Simulation summary

Formula  Space group  Theory  Bulk modulus K [GPa]
Fe2HoBaO5  No. 51  r2SCAN+U  143
SrBOF3  P21/c  r2SCAN  57